We ran harmonic transition-state theory on optB88-vdW//rev-vdW-DF2 on the surface reaction Ir(CH₂CHCH₂)* + O* ⟶ Ir(CH₂CHCH)* + OH* on the Ir(111) slab (remark: the same calculation in rev-vdW-DF2 missed its lab check on barriers) and found that its log10 of the forward rate constant in s⁻¹ (200 °C, per site at unit coverages) is -1.7, its log10 of the forward rate constant in s⁻¹ (300 °C, per site at unit coverages) is 0.7, its log10 of the forward rate constant in s⁻¹ (400 °C, per site at unit coverages) is 2.4 and its log10 of the backward rate constant in s⁻¹ (300 °C, per site at unit coverages) is 6.3.

We ran harmonic transition-state theory on optB88-vdW//rev-vdW-DF2 on the reaction SiCl₃F(a) → SiCl₃(a) + F(a) on δ-Ni₂Si(100), Ni termination, b < a < c axis convention (remark: the same calculation in rev-vdW-DF2 missed its lab check on barriers; only an estimate, as no saddle converged) and found that its log10 of the forward rate constant in s⁻¹ (200 °C) is 2.4, its log10 of the forward rate constant in s⁻¹ (300 °C) is 4.2, its log10 of the forward rate constant in s⁻¹ (400 °C) is 5.6, its log10 of the backward rate constant in s⁻¹ (300 °C, per site at unit coverages) is 1.3 and its log10 of the reaction probability per collision from the gas (300 °C) is -4.8.

We ran harmonic transition-state theory on r2SCAN+rVV10//rev-vdW-DF2 on the reaction CH3NH2* → CH3* + NH2* on Al/Rh-terminated RhAl(110) (remark: the same calculation in rev-vdW-DF2 missed its lab check on barriers) and found that its log10 of the forward rate constant in s⁻¹ (200 °C) is -6.4, its log10 of the forward rate constant in s⁻¹ (300 °C) is -3.0, its log10 of the forward rate constant in s⁻¹ (400 °C) is -0.7, its log10 of the backward rate constant in s⁻¹ (300 °C, per site at unit coverages) is -4.9 and its log10 of the reaction probability per collision from the gas (300 °C) is -10.1.

When the reaction Ti(NH3)(Cp)* → Ti(NH2)(Cp)* + H* on N/Ti-terminated TiN(100) is calculated with harmonic transition-state theory on rev-vdW-DF2 (remark: this method missed its lab check on barriers), the log10 of the forward rate constant in s⁻¹ (200 °C) is 9.6, the log10 of the forward rate constant in s⁻¹ (300 °C) is 10.0, the log10 of the forward rate constant in s⁻¹ (400 °C) is 10.3 and the log10 of the backward rate constant in s⁻¹ (300 °C, per site at unit coverages) is 3.1.

When the decomposition step of surface-bound cyclic CH₂CH₂CH₂CH₂CH to cyclic CH₂CH₂CH₂CHCH plus adsorbed H on Ni/Si-terminated NiSi(111) is calculated with harmonic transition-state theory on r2SCAN+rVV10//rev-vdW-DF2 (remark: the same calculation in rev-vdW-DF2 missed its lab check on barriers), the log10 of the forward rate constant in s⁻¹ (200 °C) is 0.0, the log10 of the forward rate constant in s⁻¹ (300 °C) is 2.3, the log10 of the forward rate constant in s⁻¹ (400 °C) is 3.9 and the log10 of the backward rate constant in s⁻¹ (300 °C, per site at unit coverages) is -0.9.

We ran harmonic transition-state theory on rev-vdW-DF2 on the surface reaction CF₃CO(ads) → CF₃(ads) + CO(ads) on Rh(111) at an initial CO coverage of 4.0 nm⁻² (in-plane cell area 1.01 nm²) (remark: this method missed its lab check on clean surfaces' barriers) and found that its log10 of the forward rate constant in s⁻¹ (200 °C) is -1.1, its log10 of the forward rate constant in s⁻¹ (300 °C) is 1.4, its log10 of the forward rate constant in s⁻¹ (400 °C) is 3.2 and its log10 of the backward rate constant in s⁻¹ (300 °C, per site at unit coverages) is -6.5.

When decomposition of adsorbed Co(CO)₃(NO) to adsorbed Co(CO)₂(NO) and adsorbed CO on the Co(0001) surface is calculated with harmonic transition-state theory on r2SCAN+rVV10//rev-vdW-DF2 (remark: the same calculation in rev-vdW-DF2 missed its lab check on barriers; a ligand is bound by another atom than usual; its magnetic state may differ from rev-vdW-DF2's; it probably has a faster way to split; no saddle, as the path falls straight to the products), the log10 of the forward rate constant in s⁻¹ (200 °C) is 12.8, the log10 of the forward rate constant in s⁻¹ (300 °C) is 12.7 and the log10 of the forward rate constant in s⁻¹ (400 °C) is 12.6.

When the reaction SiH3CH3* → CH3* + SiH3* on Si-terminated MnP-type RhSi(011) (axes b < a < c) is calculated with harmonic transition-state theory on r2SCAN+rVV10//rev-vdW-DF2 (remark: the same calculation in rev-vdW-DF2 missed its lab check on barriers), the log10 of the forward rate constant in s⁻¹ (200 °C) is -8.4, the log10 of the forward rate constant in s⁻¹ (300 °C) is -4.7, the log10 of the forward rate constant in s⁻¹ (400 °C) is -2.1, the log10 of the backward rate constant in s⁻¹ (300 °C, per site at unit coverages) is -14.5 and the log10 of the reaction probability per collision from the gas (300 °C) is -15.5.